{"formula": "triclinic Ti3La2O9", "sg": "P-1, No. 2", "xc": "r²SCAN", "n-type DOS effective mass [mₑ]": 4.9, "effective density of states in the conduction band at room temperature [cm⁻³]": 2.7e+20, "spacing of the two lowest CBs [eV]": 0.30, "m_h* [mₑ]": 4.4, "DOS effective mass m*_DOS (holes) [mₑ]": 6.5, "effective valence band density of states (300 K) [cm⁻³]": 4.2e+20}
{"formula": "tetragonal Ti2CaSb2O", "sg": "P4/mmm, No. 123", "xc": "r²SCAN", "Ti–O nearest-neighbor distance [angstrom]": 2.03, "Ti–Sb nearest-neighbor distance [angstrom]": 2.88, "Ca–Sb nearest-neighbor distance [angstrom]": 3.40}
{"formula": "tetragonal RhRuZr2", "sg": "P4/mmm, No. 123", "xc": "r²SCAN", "remark": "metallic, and in good metals electrons carry most of the heat", "bulk modulus divided by modulus of rigidity": 3.39, "longitudinal sound velocity [km s⁻¹]": 5.27, "transverse wave speed c_T [km s⁻¹]": 2.43, "mean sound speed [km s⁻¹]": 2.73, "Debye temperature [K]": 314, "minimum lattice thermal conductivity [W m-1 K-1]": 0.84}
{"formula": "hexagonal Mo3InSe3", "sg": "P63/m, No. 176", "xc": "r²SCAN+rVV10", "selenium 4p band centre (filled states only, Fermi level at zero) [eV]": -4.10}
{"formula": "Mn3Pd2Au6", "sg": "C2/m", "xc": "r²SCAN", "enthalpy of formation [eV/atom]": -0.25}
{"formula": "triclinic C11H15N3O5", "sg": "P-1, No. 2", "xc": "r²SCAN+rVV10", "H–N nearest-neighbor distance [angstrom]": 1.02, "H–O nearest-neighbor distance [angstrom]": 1.03, "C–H nearest-neighbor distance [angstrom]": 1.08, "C–O nearest-neighbor distance [angstrom]": 1.22, "C–N nearest-neighbor distance [angstrom]": 1.33, "shortest C–C distance [angstrom]": 1.38}
{"formula": "orthorhombic Al4CoFeY2", "sg": "Amm2, No. 38", "xc": "r²SCAN", "4d orbital population per Y atom (occupied states)": 2.1, "yttrium 4d band centre (filled states only, Fermi level at zero) [eV]": -2.12, "3d orbital population per Fe atom (occupied states)": 6.8, "iron 3d band centre (filled states only, Fermi level at zero) [eV]": -2.28, "3d orbital population per Co atom (occupied states)": 8.0, "cobalt 3d band centre (filled states only, Fermi level at zero) [eV]": -1.42}
{"formula": "orthorhombic PuHF4", "sg": "Cmcm, No. 63", "xc": "r²SCAN", "ΔE_hull [meV/atom]": 54, "cohesive energy E_c [eV/atom]": 4.81, "mass density [g cm⁻³]": 6.38, "formation enthalpy with spin-orbit coupling [eV/atom]": -3.272}